Cu (space group No. 225), O in an interstitial position, lowest-energy site, O coordinated by 6 Cu | r2SCAN | shortest O-Cu distance: 1.97 Å | distance of O from the nearest ideal Cu site: 1.79 Å